Calculated properties

Mg4TeSe3 (R3m) by r2SCAN+rVV10 → minimum magnesium–selenium bond distance d_min 2.57 angstrom, minimum magnesium–tellurium bond distance d_min 2.72 angstrom
YAlO3 (Cmcm), (010) surface, ending in 2 Al over 2 O by r2SCAN → specific surface energy 1.11 J/m^2
hexagonal Mn3Ge (P6_3/mmc), Al in dilute solid solution by r2SCAN (remark: it replaces Ge) → ΔH_sol at saturation -0.07 eV, relaxation volume ΔV_rel 0.5 Å³ per solute atom
CaZn2Sb2(10-12) (P-3m1), terminated by a half-occupied layer of Ca, with Zn beneath, from the bulk band edges by HSE06 → VBM depth below vacuum 3.46 eV
Ti6O (P-31c), Al in dilute solid solution by r2SCAN (remark: it replaces Ti; with a chemical potential of -0.03 eV for the replaced atom) → ΔH_sol (elemental solute reference) -0.12 eV
wurtzite ZnO, vacancy-Si pair (V_O–Si_Zn) by r2SCAN (remark: Si_Zn–v_O(+4) may not be converged) → Eb for Si_Zn^{2+} + V_O^{2+} -> (Si_Zn-V_O)^{4+} (positive = bound) -1.61 eV
4H-SiC, O-B pair (O_C–B_Si) by r2SCAN (remark: B_Si–O_C(-1) may not be converged; at or just beyond a band edge in HSE06) → acceptor ionization energy (-/0) 2.76 eV
GaAl2N3 (Cc), N vacancy, site 4a at 0.37 0.41 0.12 by r2SCAN with HSE06 band edges → (2+/3+) level relative to the valence band maximum 0.53 eV, (2+/3+) level's depth below the conduction band minimum 4.03 eV, (+/2+) level relative to the valence band maximum 0.78 eV, (+/2+) level's depth below the conduction band minimum 3.78 eV, (0/+) level relative to the valence band maximum 3.60 eV, donor ionization energy (0/+) 0.97 eV
Cu2InAlTe4 (I-4), substitutional Fe on the Cu site (Fe_Cu), Wyckoff position 2c at (0, 0.5, 0.25), growth conditions giving the defect its lowest formation energy by r2SCAN+rVV10 with HSE06 band edges → energy of defect formation with the Fermi level at the gap centre 0.73 eV
ordered Ge0.5Si0.5O2 (P3_121), O vacancy (V_O), Wyckoff position 6c at (0.11, 0.7, 0.28), growth conditions giving the defect its lowest formation energy by r2SCAN with HSE06 band edges (remark: further charges may be stable) → energy of defect formation with the Fermi level at the gap centre 1.55 eV
HfSnSi2O7 (C2), O vacancy (V_O), Wyckoff position 4c at (0.14, 0.19, 0.26), growth conditions giving the defect its lowest formation energy by r2SCAN with HSE06 band edges → defect formation energy of the +2 charge state for EF at the valence band edge -0.91 eV, defect formation energy of the +1 charge state for EF at the valence band edge 1.26 eV, defect formation energy of the 0 charge state for EF at the valence band edge 2.90 eV, defect formation energy of the -1 charge state for EF at the valence band edge 5.38 eV, defect formation energy of the -2 charge state for EF at the valence band edge 9.23 eV
Sr3Se2S(10-11) (P-3m1), terminated by a half-occupied layer of Sr, with Se, Sr and S beneath by r2SCAN+rVV10 → specific surface energy 0.80 J/m^2
SrZrF6 (Cmme), (201) surface, ending in 2 F over 2 F and 2 F, from the bulk band edges by HSE06 → VBM depth below vacuum 10.46 eV
ordered Ga0.25Al0.75N (Pmn2_1), N vacancy (V_N), 4b site (0.24, 0.66, 0.38) by r2SCAN with HSE06 band edges → acceptor ionization energy (-/0) 4.46 eV, (-/0) level's depth below the conduction band minimum 0.51 eV
Ni5Pt(010) (C2/m), terminated by 2 Ni, with NiPt beneath by r2SCAN → vacuum work function 4.29 eV
NiPt3 (P4/mmm), neutral Ni vacancy, Ni-rich by r2SCAN → energy of formation 1.43 eV